Calculated properties

At the PBE level, a neutral single vacancy (V_Fe) in Fe (#139) (32-atom supercell, elemental reference states) shows a formation energy of 2.06 eV. In experiments on Fe (α, Im-3m), the vacancy formation energy is 1.6 eV (ferromagnetic). According to WC, a neutral Ge vacancy (V_Ge) (site 2 of 2) in Ge3Si3N8 (#5) (28-atom supercell, elemental reference states) (remark: doubtful: it includes the strain energy of another functional's geometry) has a formation energy of 7.96 eV. At the PBE level, a neutral B vacancy (V_B) (site 1 of 2) in CoNiB2 (#38) (24-atom supercell, elemental reference states) shows a formation energy of 0.57 eV. According to PBEsol, a neutral B vacancy (V_B) (site 1 of 3) in hP12-WB2 (48-site supercell, μ_B at the B-rich limit) has a formation energy of 2.67 eV. According to LDA, neutral antisite As on the P sublattice (As_P) (site 1 of 3) in a sheet of Si2AsP (36-atom supercell, elemental reference states) (remark: doubtful: it includes the strain energy of another functional's geometry) has a formation energy of 0.15 eV. At the SevenNet-0 (machine-learned potential) level, neutral F at an interstitial site (F_i) in LaAlO3 (#140) (40-atom supercell, elemental reference states) shows a formation energy of 1.08 eV. According to AM05, a neutral Sn-on-Ge antisite (6-fold site) in SnGe2N4 (Imma) (28-atom cell, from the pure elements) (remark: doubtful: it includes the strain energy of another functional's geometry) has a formation energy of 0.29 eV. According to PBEsol, a neutral As interstitial (As_i) in RbZn4As3 (#123) (32-atom supercell, elemental reference states) (remark: doubtful: it includes the strain energy of another functional's geometry) has a formation energy of 1.56 eV. At the MACE-MPA-0 (machine-learned potential) level, neutral antisite Zn on the Hg sublattice (Zn_Hg) (next to 1 S and 3 Se) in Hg2Zn2S3Se (#156) (32-atom supercell, elemental reference states) shows a formation energy of -1.32 eV. At the r2SCAN level, a neutral N interstitial in Co3S4 (I41/amd) (28-atom cell, Co-rich) (remark: doubtful: it includes the strain energy of another functional's geometry) shows a formation energy of 2.09 eV. According to PBEsol, a neutral Nb-on-Ru antisite in NbRu2Al (Fm-3m) (32-atom cell, from the pure elements) has a formation energy of 2.25 eV. According to revPBE, neutral Cu at an interstitial site (Cu_i) in Cd2SSe (#156) (36-atom supercell, elemental reference states) (remark: doubtful: it includes the strain energy of another functional's geometry) has a formation energy of 2.32 eV. According to PET-MAD-S 1.6 (machine-learned potential), neutral H at an interstitial site (H_i) in WMo3Se2Te6 (#25) (24-atom supercell, elemental reference states) (remark: doubtful: it includes the strain energy of another functional's geometry) has a formation energy of 0.34 eV. According to LDA, a neutral Te vacancy (V_Te) in WMoSe3Te (#156) (24-atom supercell, elemental reference states) (remark: doubtful: it includes the strain energy of another functional's geometry) has a formation energy of 2.41 eV. According to PBE, a neutral Cs vacancy in Cs2SrV4O12 (P4/mmm) (38-atom cell, from the pure elements) has a formation energy of 5.04 eV. At the PET-OMat-S (machine-learned potential) level, a neutral Ar interstitial in In2AlP3 (P3m1) (24-atom cell, from the pure elements) shows a formation energy of 4.18 eV. According to revTPSS, a neutral Co interstitial in NiCo2S4 (I41/amd) (28-atom cell, from the pure elements) (remark: doubtful: it includes the strain energy of another functional's geometry) has a formation energy of 0.98 eV. At the r2SCAN level, neutral antisite In on the Ga sublattice (In_Ga) (site 3 of 3) in InGa3S6 (#146) (30-atom supercell, elemental reference states) shows a formation energy of -0.06 eV. At the PET-MAD-S 1.6 (machine-learned potential) level, neutral H at an interstitial site (H_i) in AlB2-type HfB2 (#191) (24-atom supercell at +1.6% equibiaxial strain parallel to (0001), Hf-rich growth conditions) shows a formation energy of 1.30 eV. According to LDA, neutral antisite Si on the Ge sublattice (Si_Ge) (next to 1 Ge and 3 Si) in Ge3Si (#186) (32-site supercell, μ_Ge at the Ge-rich limit) has a formation energy of -0.09 eV. At the PBE+D3(BJ) level, neutral F at an interstitial site (F_i) in Se (#152) (27-atom supercell, elemental reference states) shows a formation energy of -0.59 eV. According to PBEsol, a neutral Ta vacancy (Vac_Ta) in TaVN (#129) (24-atom supercell, elemental reference states) has a formation energy of 2.97 eV. At the PW91 level, a neutral Se vacancy in PdSeS (P21/c) (24-atom cell, from the pure elements) (remark: doubtful: it includes the strain energy of another functional's geometry) shows a formation energy of 1.13 eV. At the LAK level, a neutral Si-on-Ge antisite (next to 4 Si) in Ge3Si3C2 (R3m) (32-atom cell, from the pure elements) (remark: doubtful: it includes the strain energy of another functional's geometry) shows a formation energy of -0.46 eV. According to PBE, a neutral O vacancy (V_O) (site 2 of 3) in thortveitite-type In2Si2O7 (33-atom supercell, elemental reference states) (remark: doubtful) has a formation energy of 5.12 eV. According to PBE, a neutral S vacancy (V_S) in Zn3SSeTe (#156) ((0001) biaxial strain ε = +0.75% (indexed on the ordered crystal's axes), 24 atoms per cell, elemental reference states) has a formation energy of 3.08 eV. According to PET-OMAD-S+D3(BJ) (machine-learned potential), a neutral S vacancy (site 2 of 3) in Sb4S3Te3 (Cm) (30-atom cell, from the pure elements) has a formation energy of 1.69 eV. According to PET-MAD-S 1.6 (machine-learned potential), a neutral Ta vacancy (V_Ta) (site 2 of 3) in Ta4As3P (#5) (32-atom supercell, elemental reference states) has a formation energy of 1.97 eV. At the PBEsol level, a neutral Rh vacancy (V_Rh) (next to 6 Al and 3 Th) in ThRhAl (#157) (27-atom supercell, elemental reference states) shows a formation energy of 3.43 eV. At the r2SCAN level, a neutral Ge vacancy (V_Ge) (site 11 of 11) in Ge11Si (#1) (24-site supercell, μ_Si at the Si-rich limit) (remark: doubtful: it includes the strain energy of another functional's geometry) shows a formation energy of 2.82 eV. At the PBEsol level, neutral antisite Mo on the S sublattice (Mo_S) (site 3 of 3) in Mo2S3Se (#156) (24-atom supercell, elemental reference states) (remark: doubtful: it includes the strain energy of another functional's geometry) shows a formation energy of 5.37 eV. At the PBEsol level, a neutral Se vacancy (V_Se) in SrMgSe2 (#166) (-1.5% biaxial strain in the (0001) plane (cubic {111}), 28-atom supercell, referenced to the pure elements) (remark: doubtful) shows a formation energy of 4.22 eV.